First-principles data

RPBE//r²SCAN+rVV10 run on W (110), bare, reaction C6H9* + H2O → hexyne + OH* at a full inhibitor layer of 3-hexyne (bound by hexyne → C6H9* + ½ H2; 3.4 per nm²), 1.48 nm² cell (remark: r2SCAN+rVV10 missed its lab check on layers' densities and losses) finished: energy barrier with respect to the adsorbed state = 0.22 eV, apparent barrier (transition state vs. separated reactants) = 0.75 eV, reaction energy to the adsorbed products, relative to the separated reactants = -0.20 eV, reaction energy between isolated reactants and isolated products = 0.31 eV, energy required to desorb the gaseous product = 0.51 eV
ωB97M-V//r²SCAN+rVV10 run on β-phase Si₃N₄(0001) with mixed surface termination, 6.0 NH₂ plus 6.0 NH per nm², etch step (*N)2(*NH)Si(NH2) + HF(g) → (*N)(*NH)SiF(NH2) + *NH (HF breaking the Si-N back bond (to *N), with a neighbouring group of the surface as the proton's relay), 1.50 nm² cell (remark: r2SCAN+rVV10 missed its lab check on barriers) finished: reaction barrier with respect to the adsorbed reactant = 1.97 eV, energy of the transition state relative to the isolated reactants = 1.35 eV
RPBE//r²SCAN+rVV10 run on Si₀.₅Ge₀.₅(100)-(2×1), with one H on each dimer atom, etch step (*Ge)Ge(OH)3 + H2O(g) + H2O(g) → *GeH + Ge(OH)4(g) + H2O(g) (H2O breaking the last Ge-Ge back bond, with a second H2O as the proton's relay; once the site has reacted with 2 H2O), 1.22 nm² cell (remark: r2SCAN+rVV10 missed its lab check on barriers; a higher saddle may lie on the way; a lower path may exist; one random arrangement of the alloy) finished: reaction barrier with respect to the adsorbed reactant = 1.77 eV, energy of the transition state relative to the isolated reactants = 1.25 eV, backward barrier from the adsorbed product state = 1.50 eV
RPBE//r²SCAN+rVV10 run on Ru(0001) with 1.0 F per nm² on its terrace, etch step *RuO + *F → RuOF(g) (the Ru is an adatom, and takes F from the terrace), 1.01 nm² cell (remark: not checked against measurements; a higher saddle may lie on the way; the saddle may be that of another motion) finished: activation barrier = 0.31 eV
optB88-vdW//r²SCAN+rVV10 run on amorphous HfO₂ with 6.7 OH/nm², reaction O-H* + RuO4 → O-RuO3(OH)*, 1.19 nm² cell (remark: r2SCAN+rVV10 missed its lab check on barriers; a structure isn't fully relaxed; one patch of a glass that a learned potential made) finished: energy barrier with respect to the adsorbed state = 1.41 eV
optB88-vdW//r²SCAN+rVV10 run on bare C54-TiSi2(001), reaction Ru(EtCp)(NC4H4) → Ru(EtCp)* + NC4H4* (Ru(EtCp)(NC4H4) = (ethylcyclopentadienyl)(pyrrolyl)ruthenium), 1.57 nm² cell (remark: r2SCAN+rVV10 missed its lab check on barriers; a higher saddle may lie on the way; the adsorbed molecule has a nearly broken bond; the slab has a lower form) finished: energy barrier with respect to the adsorbed state = 0.47 eV
r²SCAN+rVV10 run on clean Si(001)-2×1, strained by +3.0% in its plane, reaction P (second layer) + Si (top layer) → P (top layer) + Si (second layer) (direct exchange between the top two layers; the two bonded atoms swap places directly, with no adatom or vacancy to help), 2.51 nm² cell (remark: not checked against measurements; a bare dimer is flat rather than buckled in some state; on this stretched face a flat dimer may be lower) finished: activation barrier = 1.21 eV, reverse barrier = 1.95 eV
RPBE//r²SCAN+rVV10 run on stepped 4H-SiC(0001̄) surface with bilayer steps, H-terminated except at the reaction site, reaction SiHCl3(g) → SiCl3* + H* (dissociative adsorption) at two neighbouring atoms of a step's edge (bare Si and bare Si), 2.62 nm² cell (remark: r2SCAN+rVV10 missed its lab check on barriers; a barrierless path may exist; a spin crossing wasn't calculated; a structure isn't fully relaxed; its electronic state is in doubt) finished: activation energy with respect to the adsorbed reactant = 0.11 eV, apparent activation energy (TS relative to the separated reactants) = 0.26 eV, reverse barrier = 2.32 eV, overall activation energy, largest rise from any state to a later one = 0.26 eV
HSE06-D3(BJ)//r²SCAN+rVV10 run on hydroxylated α-Al2O3(0001), with 15.3 bridging OH per nm², reaction O-H* + HfCl4 → O-HfCl3* + HCl (first ligand exchange), 1.37 nm² cell (remark: r2SCAN+rVV10 missed its lab check on barriers) finished: activation energy with respect to the adsorbed reactant = 1.15 eV, apparent activation energy (TS relative to the separated reactants) = -1.79 eV
rev-vdW-DF2//r²SCAN+rVV10 run on Si(111) capped by a monolayer of H, one on each topmost Si, etch step (*Si)3SiH + CF2(g) → (*Si)2SiH-CF2-*Si (CF2 inserting into the Si-Si back bond), 1.15 nm² cell (remark: r2SCAN+rVV10 missed its lab check on barriers) finished: reaction barrier with respect to the adsorbed reactant = 0.43 eV, energy of the transition state relative to the isolated reactants = 0.32 eV, reverse barrier = 1.44 eV, overall energy barrier (largest energy rise from any state to any later state) = 0.43 eV
rev-vdW-DF2//r²SCAN+rVV10 run on amorphous InGaZnO₄ with 6.9 OH/nm², reaction Ru(EtCp)2 → Ru(EtCp)* + EtCp* (Ru(EtCp)2 = bis(ethylcyclopentadienyl)ruthenium), 1.16 nm² cell (remark: r2SCAN+rVV10 missed its lab check on barriers; crowded by its periodic images; one patch of a glass that a learned potential made; the saddle covers only part of the step; the slab has a lower form) finished: energy barrier with respect to the adsorbed state = 2.33 eV, apparent barrier (transition state vs. separated reactants) = 1.25 eV
r²SCAN+rVV10 run on clean Ge₀.₈₇₅Sn₀.₁₂₅(001)-(2×1) surface, pseudomorphically strained to Ge (−1.9% strain), reaction BH3(g) → BH2* + H* (dissociative adsorption) at the two atoms of one dimer (bare Ge and bare Ge), 2.56 nm² cell (remark: this method missed its lab check on barriers; one random arrangement of the alloy) finished: activation energy with respect to the adsorbed reactant = 0.14 eV, apparent activation energy (TS relative to the separated reactants) = -1.33 eV
HSE06-D3(BJ)//r²SCAN+rVV10 run on NH₂/H-terminated AlN(101̄0) (one NH₂ per surface Al, one H per surface N), etch step *Al + *NH2 + HF(g) → *Al-F + NH3(g) (HF turning NH2 into NH3), 0.93 nm² cell (remark: not checked against measurements; a higher saddle may lie on the way; the saddle covers only a later part of the step) finished: activation energy relative to the start of the reaction path = 0.62 eV, E(TS) − E(separated reactants) = -0.41 eV
r²SCAN+rVV10 run on amorphous SiO2 with 4.1 OH per nm², carrying the product of O-H* + MoOCl4 → O-MoOCl3* + HCl, reaction MoOCl3* + H2 → MoHOCl2* + HCl, 1.45 nm² cell (remark: not checked against measurements; one patch of a glass that a learned potential made; the slab has a lower form) finished: energy barrier with respect to the adsorbed state = 1.24 eV, apparent barrier (transition state vs. separated reactants) = 1.21 eV, reaction energy to the adsorbed products, relative to the separated reactants = 0.65 eV, reaction energy between isolated reactants and isolated products = 1.04 eV, energy required to desorb the gaseous product = 0.39 eV
r²SCAN+rVV10 run on uncovered Cu(110) surface, etch step HCl(g) → Cl (on 2 Cu) + H (on 3 Cu) (HCl breaking its H-Cl bond), 1.08 nm² cell (remark: not checked against measurements; no saddle was found) finished: activation energy from the initial state = 0.00 eV
rev-vdW-DF2//r²SCAN+rVV10 run on GaN(101̄0) surface terminated by one NH₂ per top-layer Ga and one H per top-layer N, reaction N-H* + MoO2Cl2 → N-MoO2Cl* + HCl (first ligand exchange), 0.99 nm² cell (remark: r2SCAN+rVV10 missed its lab check on barriers; a higher saddle may lie on the way) finished: activation energy with respect to the adsorbed reactant = 0.59 eV, apparent activation energy (TS relative to the separated reactants) = -0.85 eV, backward barrier from the adsorbed products = 0.66 eV, energetic span of the reaction path, desorption included (largest rise from any state to a later one) = 1.48 eV